Formula	Space group	System	Method	Remark	Result
ScSbSe3	P21/m	interstitial Sb	r²SCAN+rVV10 with HSE06 band edges	further charges may be stable	emission bandwidth at 300 K for electron capture by a center of charge +3 0.21 eV
NbV₃Te₈	Cm, no. 8	-	r²SCAN+rVV10	-	work function difference ΔΦ between the two faces of the monolayer 0.04 eV; monolayer thickness between outermost atomic centers 3.71 Å; bulk interlayer spacing 7.02 Å; shortest distance between atoms in adjacent layers 3.97 Å
Y₂(CN₂)₃(100) surface	C2/m, no. 12	terminated by N over C	r²SCAN	-	occupied surface-state energy relative to the VBM 0.20 eV; isotropic surface stress f (tensile positive) 1.8 N/m
NZP-type BaTi₄(PO₄)₆(101̄4) surface	-	terminated by Ti₂O₄ over O, from the bulk band edges	HSE06	-	ionization energy 8.7 eV
θ-CuAl₂	-	single selenium impurity atom	r²SCAN	it replaces Al	solution enthalpy at the solid solubility limit 2.43 eV; relaxation volume ΔV_rel 5.5 Å³ per solute atom; E_bind of the solute with its most strongly bound neighboring vacancy 0.65 eV
SrCu₂O₃(001) surface	Cmmm, no. 65	terminated by a half-occupied layer of Sr over Cu₂O₃	r²SCAN	-	vertical relaxation of surface strontium (negative towards the centre of the slab) -0.26 Å
K₂NaMnO₄(101) surface	Fddd, no. 70	terminated by K over Na	r²SCAN+U	-	Mn magnetic moment (topmost sites, within atomic spheres) 1.54 μ_B
Sc₅TiN₆	C2/m, no. 12	neutral v_N center, under N-rich conditions, 8j site with fractional coordinates 0.24, 0.34, 0.74	r²SCAN	-	E_f 4.1 eV
K₄Ti₃S₁₄(111̄) surface	C2/c, no. 15	terminated by K over S	r²SCAN	-	γ_surf 0.2 J/m2
Bi2SnTe4	R-3m	(10-17) surface, ending in half a plane of Bi2SnTe2 over Te, from the bulk band edges	r²SCAN+rVV10	-	conduction band minimum below the vacuum level 4.1 eV
SrCuScS₃	Cmcm, no. 63	Cu_Sr center	HSE06	-	(0/−) acceptor level above the valence band 0.03 eV; (0/−) acceptor level below the conduction band 1.86 eV
PtTiTe₂	P2₁/c, no. 14	-	r²SCAN+rVV10	-	energy above the hull (EAH) 79 meV atom⁻¹; cohesive energy 4.71 eV atom⁻¹; mass density 8.26 g/cm³; SOC-corrected formation energy -0.679 eV atom⁻¹